Computed values

Calculations on WOCl₄* → WCl₄* + O* on Si-terminated tetragonal WSi₂(112) with 14.5 preadsorbed Si atoms/nm² (1.24 nm² cell) with optB88-vdW//rev-vdW-DF2 (remark: the same calculation in rev-vdW-DF2 missed its lab check on clean surfaces' barriers; the surface itself rearranges; an adsorbed state may be short-lived; the layer rearranges into a lower form than its reference; the barrier may be too high, as the path starts above the reactants' lowest state; the saddle has no imaginary mode on a rigid slab; the search may have missed a lower arrangement of the layer; further bonds break past the saddle) yield a reverse activation barrier from the separately adsorbed products of 1.96 eV.
With RPBE//rev-vdW-DF2, we obtain for the reaction Si2H6* → 2 SiH3* on Si-terminated NbSi2(10-12) precovered with 3.9 N(CH3)2 per nm² (1.53 nm² cell) (remark: the layer rearranges into a higher form than its reference, and a lower one may exist; an earlier saddle may be higher) a reverse activation barrier from the separately adsorbed products of 0.72 eV and a transition-state energy relative to the gas-phase reactant of 1.47 eV.
With RPBE//rev-vdW-DF2, we obtain for the elementary step SiH₃Cl* → SiH₂Cl* + H* on the Si termination of NiSi₂(111) at 9.5 nm⁻² Cl precoverage (1.15 nm² cell) (remark: the surface itself rearranges; the layer rearranges into a higher form than its reference, and a lower one may exist) a reverse activation barrier from the separately adsorbed products of 1.07 eV and a transition-state energy relative to the gas-phase reactant of 2.87 eV.
Calculations on the reaction Si3H8* → SiH3SiHSiH3* + H* on Co/Si-terminated CoSi(100) precovered with 4.3 PF3 per nm² (1.17 nm² cell) with optB88-vdW//rev-vdW-DF2 (remark: the same calculation in rev-vdW-DF2 missed its lab check on clean surfaces' barriers; an adsorbate has partly split; further bonds break past the saddle) yield a reverse activation barrier from the separately adsorbed products of 1.04 eV.